Task: estimate the DFT-PBEsol result for purple plague (AuAl2) (Fm-3m) (+0.8% biaxial strain in the (110) plane).
Answer: lowest Γ-point phonon frequency excluding acoustic modes (imaginary reported as negative) 223.2 cm^-1, dimensionless electron–phonon coupling λel-ph 0.333 and average distance an electron travels between collisions at 300 K 18.46 nm

Q: What does DFT (LDA) give for SnSiO4 (I41md)?
A: The computed Eg is 2.7 eV.

Q: What does DFT-PBEsol give for griceite (lithium fluoride) (+1% strain applied along the [001] axis)?
A: The energy relative to the unstrained structure is 0.236 meV per atom.

Q: What does DFT (LDA) give for AgAuS (Cmcm, orthorhombic) (remark: doubtful: it relaxed to a cell whose proportions differ from the given one's by over 8%; without LO-TO splitting)?
A: The highest phonon wavenumber at q = 0 (without LO–TO splitting) is 278 cm^-1.

Task: estimate the DFT (r2SCAN) result for ZrTiN2 (P4/mmm, tetragonal).
Answer: computed Eg 0.0 eV

Q: What does PET-OMat-S (machine-learned potential) give for HfRuPtSi2 (I-4m2, tetragonal) (remark: without LO-TO splitting)?
A: The highest phonon wavenumber at q = 0 (without LO–TO splitting) is 558 cm^-1.

Task: estimate the CHGNet 0.3.0 (machine-learned potential) result for rutile germanium(IV) oxide (P4_2/mnm, tetragonal).
Answer: lowest Γ-point phonon frequency excluding acoustic modes (imaginary reported as negative) 148.0 cm^-1

Task: estimate the DFT (r2SCAN) result for Cs2AgYBr6 (Fm-3m, cubic).
Answer: computed Eg 3.9 eV